DFT results

Within r²SCAN, LiPt2 [P63/mmc] is found to have a net magnetic moment of 0.08 μB per atom.
Within HSE, NaLiTe [Pnma] is found to have a calculated least direct gap of 3.23 eV.
Within HSEsol, BaLaLuO4 [Pnma] is found to have a volume of 16.4 Å³ per atom.
sodium nickel fluoride (NaNiF3) [Pm-3m] was studied in PBE+U, where its density equals 3.56 g/cm³.
K2CoBr4 [P21/m] was studied in r²SCAN+U, where its density equals 3.22 g/cm³ and its energy above competing phases equals -17 meV/atom.
TmPd5In3 [P3m1] was studied in GGA-PBE, where its volume equals 18.2 Å³ per atom.
lithium cyanate (LiOCN) [R3m] (compare: mixture) was studied in LDA against the same mixture, where its energy in LDA above the mixture of its competing phases equals 124 meV per atom.
Sr2FeO4 [I4/mmm] (double counting: following, kelvin: 600) was studied in PBEsol+DMFT at 600 K, paramagnetic, where its gap of the paramagnet by DMFT equals 0.0 eV, its paramagnet's largest lasting local moment along one axis by DMFT equals 3.8 μB and its largest instantaneous local moment along one axis by DMFT equals 3.91 μB.
beryllium carbonate (BeCO3) [Pna21] was studied in r²SCAN, where its calculated least direct gap equals 6.66 eV.
Ti3AlO [Pm-3m] was studied in r²SCAN, where its volume equals 13.8 Å³ per atom.
Ni10Rh3H5 [C2/m] was studied in r²SCAN, where its volume equals 8.9 Å³ per atom.
Within GGA-PBE, Gd4Ni3 [I-43d] is found to have a formation energy of -0.29 eV per atom.
Within r²SCAN+rVV10, Cs2AuCl4 [Cmmm] is found to have a net magnetic moment of 0.00 μB per atom.
NdTlSb2 [Pmmn] (no spin) was studied in r²SCAN+rVV10 (remark: 4f levels left out), where its calculated band gap equals 0.00 eV.
Cs2Li2SiO4 [P-1] was studied in G0W0 from r²SCAN, before the exciton, where its calculated band gap by G0W0, before the exciton equals 6.81 eV.
Rb2AgFeCl6 [Fm-3m] was studied in r²SCAN+U+rVV10, where its net magnetic moment equals 0.00 μB per atom.